We ran r2SCAN on L21 Pd2SnYb and found that its mean Bader effective charge Q_B of Yb is 1.47 e, its mean Bader effective charge Q_B of Pd is -0.79 e and its mean Bader effective charge Q_B of Sn is 0.12 e.
When Sm2Co3Ga9 intermetallic in Cmcm, no. 63 is calculated with r2SCAN, the mean Bader effective charge Q_B of Sm is 1.40 e, the mean Bader effective charge Q_B of Co is -0.53 e and the mean Bader effective charge Q_B of Ga is -0.13 e.
When C19H13Cl2NO2S in P-1 is calculated with r2SCAN+rVV10, the mean Bader effective charge Q_B of C is 0.16 e, the mean Bader effective charge Q_B of H is 0.07 e, the mean Bader effective charge Q_B of O is -1.20 e, the mean Bader effective charge Q_B of N is -1.30 e, the mean Bader effective charge Q_B of S is 0.12 e and the mean Bader effective charge Q_B of Cl is -0.21 e.
We ran r2SCAN on TiRuB in Pbam and found that its mean Bader effective charge Q_B of Ti is 1.54 e, its mean Bader effective charge Q_B of Ru is -0.76 e and its mean Bader effective charge Q_B of B is -0.78 e.
We ran r2SCAN on Cl4Gd2S in C2/c, no. 15 and found that its mean Bader effective charge Q_B of Gd is 2.08 e, its mean Bader effective charge Q_B of S is -1.22 e and its mean Bader effective charge Q_B of Cl is -0.73 e.
We ran r2SCAN on Nb6BiSb in Pm-3 and found that its mean Bader effective charge Q_B of Nb is 0.35 e, its mean Bader effective charge Q_B of Bi is -0.99 e and its mean Bader effective charge Q_B of Sb is -1.11 e.
When La4NPTe2 in P2/m, no. 10 is calculated with r2SCAN+rVV10, the mean Bader effective charge Q_B of La is 1.57 e, the mean Bader effective charge Q_B of P is -1.86 e, the mean Bader effective charge Q_B of N is -1.87 e and the mean Bader effective charge Q_B of Te is -1.28 e.
When BK3O12S3 in Ibca, no. 73 is calculated with r2SCAN, the mean Bader effective charge Q_B of K is 0.91 e, the mean Bader effective charge Q_B of B is 2.46 e, the mean Bader effective charge Q_B of S is 4.04 e and the mean Bader effective charge Q_B of O is -1.44 e.
When RhIr4 intermetallic in I4/m, no. 87 is calculated with r2SCAN, the mean Bader effective charge Q_B of Rh is 0.13 e and the mean Bader effective charge Q_B of Ir is -0.03 e.
We ran r2SCAN on La3Ir4Sn4 intermetallic in I-43m, no. 217 and found that its mean Bader effective charge Q_B of La is 1.41 e, its mean Bader effective charge Q_B of Ir is -1.19 e and its mean Bader effective charge Q_B of Sn is 0.14 e.
When Zr4GaGe in P4/mcc is calculated with r2SCAN, the mean Bader effective charge Q_B of Zr is 0.78 e, the mean Bader effective charge Q_B of Ga is -1.54 e and the mean Bader effective charge Q_B of Ge is -1.60 e.
We ran r2SCAN on ScMgPdZn intermetallic in F-43m, no. 216 and found that its mean Bader effective charge Q_B of Sc is 1.53 e, its mean Bader effective charge Q_B of Mg is 1.55 e, its mean Bader effective charge Q_B of Pd is -1.98 e and its mean Bader effective charge Q_B of Zn is -1.11 e.